Computed values

crystal & system & theory & ¹³C Fermi contact term a [MHz] & b(¹³C) (where A∥ = a + 2b) [MHz] & atomic spin population (Voronoi partitioning) [electrons] & Ns↑ − Ns↓ in the atom's PAW sphere [electrons] & Np↑ − Np↓ in the atom's PAW sphere [electrons] \\
\hline
4H-SiC & F_C–N_C, 4H polytype, charge -1, spin 1/2, on the hexagonal site of C and the quasi-cubic site of C, about C1 symmetry, nucleus: C with 4 Si at 1.85 to 1.88 Å, 1.88 Å from the atom with the most spin & HSE06 hybrid DFT & 33.2 & 3.91 & 0.044 & 0.005 & 0.019 \\